Q: What does r2SCAN with a full core hole give for an O atom (neighbours Zn at 1.88 Å (which has 4 O), In at 2.02 Å (5 O), In at 2.08 Å (6 O); 3.49 Å from the defect) at an O vacancy (charge +2; the missing O was bonded to 4 In; nearest metals In at 2.3 Å, In at 2.7 Å, In at 2.7 Å, In at 2.9 Å and In at 3.5 Å) in amorphous In-Zn-O with In:Zn = 5:1 (1 eV broadening, energy scale calibrated to ZnO's measured peak) (remark: such values missed their lab check; a learned potential made the glass; includes a lasting rearrangement of the glass)?
A: The O K-edge NEXAFS peak position (5th of 5) is 546.9 eV.